Calculated properties

When Zn2SSe (space group I-42d) (biaxially strained by +1% in the (110) plane) is calculated with r2SCAN+D4, the energy relative to the unstrained cell is 1.792 meV/atom and the mean in-plane stress, positive in tension is 1.364 GPa.

When TiTa3V2N6 (space group R32) is calculated with PET-OMat-S (machine-learned potential) (remark: without LO-TO splitting), the highest zone-center phonon frequency is 660 cm⁻¹.

When Ba2Sb (space group I4/mmm) is calculated with LAK, the computed band gap is 0.00 eV.

When Ti2CuAl (space group P4/mmm) is calculated with r2SCAN+rVV10, the volume is 14.8 Å³ per atom.